orthorhombic Sr3Ga2GeSi [#44]
functional: r²SCAN
zz component of the Ge electric-field-gradient tensor in its principal axis system: -4.83 ×10²¹ V/m²
Ge-site field-gradient asymmetry parameter: 0.67
absolute value of eQV_zz/h at the germanium nucleus: 22.9 MHz
highest nuclear quadrupole resonance frequency of germanium: 3.67 MHz
zz component of the Si electric-field-gradient tensor in its principal axis system: -1.77 ×10²¹ V/m²
Si-site field-gradient asymmetry parameter: 0.88

trigonal Nb2VSe2S4 [#156]
functional: r2SCAN+rVV10
zz component of the V electric-field-gradient tensor in its principal axis system: -5.42 ×10²¹ V/m²
V-site field-gradient asymmetry parameter: 0.00
absolute value of eQV_zz/h at the vanadium nucleus: 6.82 MHz
highest nuclear quadrupole resonance frequency of vanadium: 1.46 MHz

monoclinic MoO2Br2 [#9]
functional: r2SCAN+rVV10
zz component of the Mo electric-field-gradient tensor in its principal axis system: 7.49 ×10²¹ V/m²
Mo-site field-gradient asymmetry parameter: 0.89
absolute value of eQV_zz/h at the molybdenum nucleus: 3.98 MHz
highest nuclear quadrupole resonance frequency of molybdenum: 1.07 MHz

orthorhombic TlAgF4 [#65]
functional: r²SCAN
zz component of the Tl electric-field-gradient tensor in its principal axis system: 24.6 ×10²¹ V/m²
Tl-site field-gradient asymmetry parameter: 0.82
zz component of the Ag electric-field-gradient tensor in its principal axis system: -0.82 ×10²¹ V/m²
Ag-site field-gradient asymmetry parameter: 0.64

monoclinic Sr3Ag2Au4 [#12]
functional: r²SCAN
zz component of the Ag electric-field-gradient tensor in its principal axis system: 7.55 ×10²¹ V/m²
Ag-site field-gradient asymmetry parameter: 0.02

tetragonal FePd12Sn3 [#123]
functional: r²SCAN
zz component of the Fe electric-field-gradient tensor in its principal axis system: 0.79 ×10²¹ V/m²
Fe-site field-gradient asymmetry parameter: 0.00

tetragonal Ti2PdCu [#123]
functional: r²SCAN
zz component of the Ti electric-field-gradient tensor in its principal axis system: 0.41 ×10²¹ V/m²
Ti-site field-gradient asymmetry parameter: 0.01
absolute value of eQV_zz/h at the titanium nucleus: 2.48 MHz
highest nuclear quadrupole resonance frequency of titanium: 0.531 MHz
zz component of the Pd electric-field-gradient tensor in its principal axis system: -3.64 ×10²¹ V/m²
Pd-site field-gradient asymmetry parameter: 0.00

hexagonal TiIrGe [#190]
functional: r²SCAN
zz component of the Ti electric-field-gradient tensor in its principal axis system: -3.05 ×10²¹ V/m²
Ti-site field-gradient asymmetry parameter: 0.32
absolute value of eQV_zz/h at the titanium nucleus: 18.2 MHz
highest nuclear quadrupole resonance frequency of titanium: 3.86 MHz
zz component of the Ge electric-field-gradient tensor in its principal axis system: 4.17 ×10²¹ V/m²
Ge-site field-gradient asymmetry parameter: 0.80

tetragonal Ba2InNbO6 [#123]
functional: r²SCAN
zz component of the Ba electric-field-gradient tensor in its principal axis system: -1.30 ×10²¹ V/m²
Ba-site field-gradient asymmetry parameter: 0.00
absolute value of eQV_zz/h at the barium nucleus: 7.44 MHz
highest nuclear quadrupole resonance frequency of barium: 3.72 MHz
zz component of the In electric-field-gradient tensor in its principal axis system: 18.8 ×10²¹ V/m²
In-site field-gradient asymmetry parameter: 0.00

trigonal NaTlTcBr6 [#163]
functional: r2SCAN+rVV10
zz component of the Tc electric-field-gradient tensor in its principal axis system: -0.088 ×10²¹ V/m²
Tc-site field-gradient asymmetry parameter: 0.32
absolute value of eQV_zz/h at the technetium nucleus: 0.274 MHz
highest nuclear quadrupole resonance frequency of technetium: 0.045 MHz
zz component of the Br electric-field-gradient tensor in its principal axis system: 33.5 ×10²¹ V/m²
Br-site field-gradient asymmetry parameter: 0.20

trigonal RbTlTcCl6 [#163]
functional: r2SCAN+rVV10
zz component of the Rb electric-field-gradient tensor in its principal axis system: 2.66 ×10²¹ V/m²
Rb-site field-gradient asymmetry parameter: 0.00
absolute value of eQV_zz/h at the rubidium nucleus: 8.60 MHz
highest nuclear quadrupole resonance frequency of rubidium: 4.30 MHz
zz component of the Tl electric-field-gradient tensor in its principal axis system: 7.58 ×10²¹ V/m²
Tl-site field-gradient asymmetry parameter: 0.00

tetragonal LaRhBi2 [#139]
functional: r2SCAN+rVV10
zz component of the La electric-field-gradient tensor in its principal axis system: -2.80 ×10²¹ V/m²
La-site field-gradient asymmetry parameter: 0.00
absolute value of eQV_zz/h at the lanthanum nucleus: 14.0 MHz
highest nuclear quadrupole resonance frequency of lanthanum: 2.99 MHz
zz component of the Rh electric-field-gradient tensor in its principal axis system: -1.89 ×10²¹ V/m²
Rh-site field-gradient asymmetry parameter: 0.00